* ZrNi4Sn (F-43m): DFT-HSE06 calculated band gap 0.00 eV
* CuIr3 (Cmmm), -1.2% uniaxial strain along [100]: DFT-HSE06 calculated band gap 0.00 eV
* Ba3OS2 (P-3m1), +2.4% uniaxial strain along [1-100]: DFT (LDA) calculated band gap 1.78 eV
* Sr2CaGeO (P4/mmm): r2SCAN+rVV10 calculated band gap 0.00 eV
* Te2Se (Cmcm): HSE06+D3(BJ) calculated band gap 0.00 eV
* Hf2ZrN2 (R3m): M11-L calculated band gap 0.00 eV
* tetragonal SiS2 (I-42d): B3LYP calculated band gap 4.69 eV
* Ga3B2P5 (R3m): DFT-HSE06 calculated band gap 1.34 eV